DFT (PBEsol) predicts that Ba₂HfZrF₁₂ [C222, orthorhombic] has a mean electronic relative permittivity of 2.576 and a long-wavelength refractive index (mean over directions) of 1.605.